Computed values

* VMo3Te8 in #6, P substituting for Te (site 4 of 8), 1 in 16: rVV10 electronic density of states near the Fermi level (within about 0.4 eV) 0.476 states/eV per atom
* cubic GaAs: GGA-PBEsol longitudinal wave speed c_L in a polycrystal 4.886 km s⁻¹, polycrystalline transverse sound velocity 2.847 km s⁻¹, θ_D^el 332.1 K; vs lab value: longitudinal speed of sound = 5.2 km/s (293 K), transverse speed of sound = 3.35 km/s (300 K), Debye temperature = 346 K (zincblende, from elastic constants)